LDA on r2SCAN+rVV10 geometries run on shorted capacitor of tetragonal (P42/nmc) ZrO2 (100) between O-ended IrO2(100) electrodes, 8 cation planes thick, clamped to the polar phase's lattice, pseudocubic indices, fourfold axis in the plane along the polar phase's long axis, rutile IrO2 strained to fit the film, single domain (remark: not checked against measurements; an electrode reconstructed in the reference capacitor; an interface reacted in the reference capacitor; the film didn't stay polar in the reference capacitor) finished: energy relative to the same capacitor with a film that started polar = -3 meV per formula unit